SevenNet-l3i5 (machine-learned potential) predicts that Nb$_{4}$Co$_{3}$PtGe$_{4}$ in Pm, monoclinic has a transverse sound velocity v$_{t}$ of the polycrystalline aggregate of 2.599 km/s and an elastic Debye temperature θ$_{D}$ of 354.3 K.

PET-OMAD-S (machine-learned potential) gives Ti$_{2}$TaNbRu$_{2}$Al$_{10}$ in I4/mmm, tetragonal a formation energy per atom of -0.3 eV/atom.